Computed values

| Formula | Symmetry | Theory | Calculated bandgap energy [eV] |
|---|---|---|---|
| AgPuS2 | P21/m | DFT-r2SCAN | 0.77 |
| monoclinic Hg₂SnS₂Br₂ | P2₁/c, monoclinic | DFT-HSE06 | 2.69 |
| hexagonal KRhO₂ | P6₃/mmc, hexagonal | DFT-HSE06 | 3.23 |
| tetragonal Cs₉ScO₄ | I4/mcm, tetragonal | DFT-HSE06 | 0.00 |